With rev-vdW-DF2, we obtain for RuCp2 adsorbed on bare tetragonal W2N(001), of the β-Mo2N type (non-dissociative adsorption, θ = 0.68 nm⁻²) (remark: partly dissociated, with a bond stretched by over 18%; the surface is metastable, as it has a lower form) a shortest bond length between an Ru atom of the adsorbate and an W atom of the surface of 2.48 Å.